PdTeO3 in C2/m by r2SCAN+rVV10 → shear modulus (Hill average) 40.32 GPa, Young's modulus (Hill average) 98.30 GPa, highest zone-centre vibration of the computed cell 748.7 cm⁻¹, Poisson's ratio (Hill average) 0.219
Fe-Pt-Co-Pd compound Fe8Pt6CoPd in P-1 by PET-OMat-S (machine-learned potential) → transverse speed of sound in a polycrystal 2.325 km/s, elastic Debye temperature 324.2 K
Zr-Ti-Pt compound ZrTi2Pt9 in P4/mmm, neutral vacant Pt site (site 3 of 4), 24-site supercell by r2SCAN (remark: doubtful: the average over energy may be far from the value at the Fermi level itself, and can even change the other way) → density of states within about 0.4 eV of the Fermi level 0.534 states/eV per atom
Cu2VSe4 (copper vanadium selenide) in P-42m by vdW-DF (remark: doubtful: it includes the strain energy of another functional's geometry) → energy of formation -0.31 eV per atom